DFT results

When tetragonal GeRu₄TiZn₂ (P4/mmm) is calculated with GGA-PBEsol, the bulk modulus B0 is 229 GPa.
We ran GGA-PBEsol on trigonal BeHg₃Te₄ (P3m1) and found that its VRH shear modulus G is 15.54 GPa, its polycrystalline Young's modulus (Hill) is 41.72 GPa, its second-order elastic constant C11 is 60.24 GPa, its second-order elastic constant C12 is 33.75 GPa, its second-order elastic constant C13 is 30.66 GPa and its second-order elastic constant C33 is 91.41 GPa.
When cubic Be₅Pt (F-43m) is calculated with GGA-PBEsol, the lowest zone-centre optic mode frequency (negative when imaginary) is 281.8 1/cm, the κl,avg (300 K) is 18.78 W/m-K and the average κL at room temperature (isotopically pure) is 18.98 W/m-K.
We ran r²SCAN on rhombohedral Al₅AsBi₂Sb₂ (R3m) and found that its lowest zone-centre optic mode frequency (negative when imaginary) is 31.33 1/cm.
When tetragonal Au₂CaP₄ (I4/mmm) is calculated with GGA-PBEsol, the V/N is 21 A^3/atom.
When PtRhCuAl (P42/mmc) is calculated with HSE, the electronic DOS in a window of about ±0.2 eV centered on the Fermi energy is 0.262 states/eV per atom.
When InVSe2 (P-6m2) is calculated with GGA-PBEsol, the Debye characteristic temperature from elastic data is 246.4 K.
When β-H₃RbSi is calculated with GGA-PBEsol, the E_form is -0.2 eV/atom.
We ran GGA-PBEsol on orthorhombic AuCuRhSc (Pmmm) and found that its longitudinal sound speed in the polycrystalline material is 4.810 km s⁻¹, its S-wave velocity of the polycrystalline material is 2.514 km s⁻¹ and its Debye characteristic temperature from elastic data is 340.2 K.
When rhombohedral As₃GaIn₄P₂ (R3m) (under an applied pressure of 3 GPa) is calculated with GGA-PBEsol, the V/N is 25 A^3/atom.
When monoclinic Al₂Br₄HgPb (C2/m) is calculated with r²SCAN, the V/N is 34 A^3/atom.
We ran PBEsol+D3(BJ) on orthorhombic HgS₂Zn (Pmn2₁) ((001) in-plane biaxial strain of +1.5%, no out-of-plane cell relaxation) and found that its computed minimum direct energy gap is 0.386 eV.
When orthorhombic AlMg₂Pd₂ (Immm) (+1.5% strain applied along the [001] axis) is calculated with HSE, the V/N is 18 A^3/atom.
We ran PBEsol+U on Zn4SiGeO8 (F-43m) and found that its average electron effective mass is 0.27 m_0.
When Ta3WN4 (P-6m2) is calculated with GGA-PBEsol, the bulk modulus B0 is 372 GPa.
We ran GGA-PBEsol on trigonal Al₂O₈PbSi₂ (P-3) and found that its VRH shear modulus G is 39.70 GPa, its polycrystalline Young's modulus (Hill) is 105.1 GPa, its second-order elastic constant C11 is 176.2 GPa, its second-order elastic constant C12 is 83.25 GPa and its second-order elastic constant C13 is 63.01 GPa.
We ran HSE06+D3(BJ) on beta-BrHfN and found that its computed energy gap is 2.7 eV.
We ran HSE on cubic F₆InLa (Fm-3m) (-1% biaxial strain parallel to (001)) and found that its lowest zone-centre optic mode frequency (negative when imaginary) is -50.45 1/cm.
We ran N12 on tetragonal AlSiTi₂ (P4/mmm) and found that its E_form is -0.6 eV/atom.
When InAlPAs (P3m1) is calculated with EV93, the mean clamped-ion dielectric constant is 8.879 and the long-wavelength index of refraction (isotropic average) is 2.980.
When tetragonal B₂FeLa₂NiRh₄ (I4/mmm) is calculated with r²SCAN, the V/N is 15 A^3/atom.
We ran GGA-PBEsol on tetragonal Br₂Cl₂Rb₂Zn (I4/mmm) and found that its VRH shear modulus G is 8.27 GPa, its polycrystalline Young's modulus (Hill) is 21.76 GPa, its second-order elastic constant C11 is 35.78 GPa, its second-order elastic constant C12 is 11.64 GPa and its second-order elastic constant C13 is 11.76 GPa.
We ran PET-OMat-S (machine-learned potential) on rhombohedral MgS₃Se₂Zn₄ (R3m) and found that its V/N is 22 A^3/atom.
We ran TM on orthorhombic O₂Sr (Cmcm) (ε = +2.25% along [001], all other strain components zero) (remark: doubtful: it relaxed to a cell whose proportions differ from the given one's by over 8%) and found that its computed minimum direct energy gap is 2.756 eV.